DFT results

Os$_2$CuSnSb$_4$ (I$\bar{4}$2m) was studied in DFT-r2SCAN, where its shear modulus equals 7 GPa and its Young's modulus equals 20 GPa.
Nb$_5$Te$_4$ (I4/m) was studied in DFT-r2SCAN, where its shear modulus equals 41 GPa and its Young's modulus equals 105 GPa.
Within DFT-PBE, TaFeB (P$\bar{6}$2m) (spin-restricted) is found to have a shear modulus of 177 GPa and a Young's modulus of 442 GPa.
Within DFT-r2SCAN, LaMg4Si3 (P4/mmm) is found to have a shear modulus of 43 GPa and a Young's modulus of 106 GPa.
Within r²SCAN+rVV10, BaHgSe2 (Cmc21) is found to have a shear modulus of 16 GPa and a Young's modulus of 40 GPa.
PbB2O3F2 (Pmn21) was studied in r²SCAN+rVV10, where its shear modulus equals 67.6 GPa and its Young's modulus equals 161 GPa.
Rb$_4$PdC$_{16}$Cl$_6$ (Pm) was studied in r²SCAN+rVV10, where its shear modulus equals 37 GPa and its Young's modulus equals 93 GPa.
Within DFT-r2SCAN, Ni$_3$PtGa$_4$ (R3) is found to have a shear modulus of 67 GPa and a Young's modulus of 178 GPa.
CaBe2O3 (Cmc21) was studied in DFT-r2SCAN, where its shear modulus equals 87.9 GPa and its Young's modulus equals 222 GPa.
BaTi3GaBi4 (P6/mmm) (no spin) was studied in DFT-r2SCAN, where its shear modulus equals 7 GPa and its Young's modulus equals 20 GPa.
GdCoIr2B2 (P6222) was studied in DFT-r2SCAN, where its shear modulus equals 129.9 GPa and its Young's modulus equals 328 GPa.
NbMo$_2$CoB$_3$ (Cmcm) was studied in DFT-r2SCAN, where its shear modulus equals 203 GPa and its Young's modulus equals 498 GPa.